HSE06 ΔSCF on r²SCAN+rVV10 geometries predicts that an F atom (bonded to W; F-W 1.83 Å; one of 4 alike) of intact adsorbed WF6 on F-terminated m-HfO2(-111) (18.3 F nm⁻²) (0.76 nm⁻² coverage) (remark: not checked against measurements; the surface is metastable, as it has a lower form; a bond of the surface opens) has a F 1s core-electron binding energy shift (ΔCEBE) relative to F bound to W in an isolated WF6 molecule of -0.10 eV.
PBEsol ΔSCF on r²SCAN+rVV10 geometries predicts that an F atom (bonded to In of the surface; F-surface In 2.15 Å) of reacted ClF3 (split into ClF2O (with O from the slab, on In) and F (on In)) on amorphous InGaZnO4 with 6.9 OH per nm² (coverage 0.86 per nm²) (remark: not checked against measurements; one small patch, and a learned potential made the glass; the surface is metastable, as it has a lower form; other products may be lower) has a F 1s chemical shift referenced to gas-phase ClF3, mean of 3 F bonded to Cl of -4.90 eV.
PBEsol ΔSCF on r²SCAN+rVV10 geometries predicts that an F atom (bonded to C; one of 6 alike) of intact adsorbed hexafluoroacetylacetone (enol) on bare InP (110) substrate (0.68 nm⁻² coverage) (remark: not checked against measurements) has a F 1s binding energy shift with respect to F bonded to C in Hhfac vapor, average of 6 like atoms of -1.88 eV.
r²SCAN ΔSCF on r²SCAN+rVV10 geometries predicts that an F atom (bonded to Si of the surface; one of 3 alike) of reacted ClF3 (split into Cl (on Si) and 3 × F (on Si)) on Si(100)-(2×1):H,OH with one of each on every dimer and all OH along the same edge of the row (0.85 nm⁻² coverage) (remark: not checked against measurements; the surface is metastable, as it has a lower form; other products may be lower) has a F 1s chemical shift referenced to gas-phase ClF3, mean of 3 F bonded to Cl of -3.51 eV, an initial-state F 1s core-level shift vs. F bonded to Cl in gas-phase ClF3, averaged over 3 such atoms of -1.81 eV and a final-state part of the F 1s XPS binding-energy shift relative to F bonded to Cl in isolated ClF3, mean over 3 such atoms of -1.70 eV.
r²SCAN ΔSCF on r²SCAN+rVV10 geometries predicts that an F atom (in C2F3O2; bonded to C; one of 3 alike) of the adsorbed product of the step OH* + CF3COOH → O2CCF3* + H2O on hydroxylated rutile SnO2(110), with 4.7 terminal OH and 4.7 bridging OH per nm² (coverage 0.78 per nm²) (remark: not checked against measurements; the product may have lower forms) has a F 1s core-electron binding energy shift (ΔCEBE) relative to F bound to C in an isolated CF3COOH molecule of -1.52 eV, a F 1s CLS in the initial-state approximation, relative to F bonded to C in isolated CF3COOH molecules of -0.60 eV and a screening contribution to the F 1s binding energy shift with respect to F bound to C in gaseous CF3COOH of -0.92 eV.
r²SCAN ΔSCF predicts that a F interstitial defect neighboring Ga incorporated on the Zr sublattice in monoclinic ZrO2 (charge 0, on the O site with 3 Zr at 2.05 to 2.16 Å, atom: F with 2 Zr at 2.15 to 2.19 Å, 7 O at 2.40 to 2.79 Å and 1 Ga at 2.52 Å, part of the defect) (remark: such values missed their lab check, which had only other elements) has a F 1s core-level binding energy shift relative to substitutional F on the O site in charge state +1 of -1.27 eV, an initial-state contribution to the F 1s core-level shift relative to substitutional F on the O site in charge state +1 of -1.14 eV and a final-state screening term in ΔEB(F 1s) relative to F_O(q = +1) of -0.13 eV.
RPBE ΔSCF on r²SCAN+rVV10 geometries predicts that an F atom (bonded to C, and to Ti of the surface; one of 2 alike) of intact adsorbed CH2F2 on bare TiN (100) substrate (0.86 nm⁻² coverage) (remark: not checked against measurements; the hole is probably overscreened in this small cell) has a F 1s binding energy shift relative to F bonded to C in gas-phase CH2F2 (work function of the adsorbate-free surface added) of -2.26 eV.
r²SCAN ΔSCF on r²SCAN+rVV10 geometries gives an F atom (bonded to S; one of 5 alike) of intact adsorbed SF6 on adsorbate-free β-Si3N4(0001) (0.67 nm⁻² coverage) (remark: not checked against measurements; the surface is metastable, as it has a lower form; at best metastable, as a reacted form is lower; less sure, as electrons probably drifted into a level that the hole pulls down) a F 1s core-electron binding energy shift (ΔCEBE) relative to F bound to S in an isolated SF6 molecule of -0.69 eV and a screening contribution to the F 1s binding energy shift with respect to F bound to S in gaseous SF6 of -2.23 eV.
PBEsol ΔSCF on r²SCAN+rVV10 geometries gives an F atom (in C5HF6O2; bonded to C; one of 6 alike) of reacted hexafluoroacetylacetone (enol) (split into C5HF6O2 (on Mo) and H (on O)) on O(2×1)/Mo(110) with threefold-hollow adsorption at θ_O = 0.5 (0.89 nm⁻² coverage) (remark: not checked against measurements; other products may be lower) a core-level F 1s binding-energy shift (relative to F bonded to C in gaseous Hhfac, a mean over 6 such atoms, after adding the adsorbate-free surface's work function) of -2.37 eV.
HSE06 ΔSCF on r²SCAN geometries gives F incorporated on the O sublattice neighboring B incorporated on the Mg sublattice in MgO (charge 0, atom: F with 3 Mg at 1.86 to 1.98 Å, part of the defect) (remark: such values missed their lab check, which had only other elements) a F 1s core-level binding energy shift relative to substitutional F on the O site in charge state +1 of -2.03 eV.
PBEsol ΔSCF on r²SCAN geometries predicts that Y on Ca's site next to a vacancy of Ca in CaF2 in Fm-3m (charge -1, atom: F with 3 Ca at 2.25 Å, 2.6 Å from the defect) (remark: such values missed their lab check, which had only other elements) has a ΔBE(F 1s) vs. defect-free bulk of -1.15 eV.
PBEsol ΔSCF on r²SCAN+rVV10 geometries predicts that an F atom (bonded to Ir of the surface; one of 2 alike) of reacted SF4 (split into F2OS (with O from the slab, on Ir) and 2 × F (on Ir)) on Ir(111), with a quarter layer of O in fcc hollows (2×2) (coverage 0.98 per nm²) (remark: not checked against measurements; other products may be lower) has a ΔEB(F 1s) + Φ(adsorbate-free surface), relative to the average over 4 F bonded to S in gaseous SF4 of -6.10 eV.